Formula	Space group	System	Method	E_vac − E_CBM [eV]
Br4CrLi	P2/m	nanosheet, 2 layers	HISS	4.94
In5P2As3	I-4m2	(100) surface, 4.2 Å film	HISS	3.32
S2SnSr (010) surface	P21/m	4.1 Å film	PBEsol+D3(BJ)	2.36
LiCN4H2O	P-1	nanosheet, 2 layers	mBEEF	1.60
AgCuS (100) surface	Pnma	11.9 Å film	BLYP+D3	2.63
Cd2MgS3	-	(10-10)-oriented slab, about 10 Å thick ({211} on the underlying cubic axes), with Mn for the outermost Cd	PBEsol	4.53
Cd3Se3TeZn (010) surface	Cm	10.7 Å film	r2SCAN+rVV10	4.07
HfSnPtSe6	-	Sb substituting for Sn in a sheet, 1 in 4	r²SCAN	5.43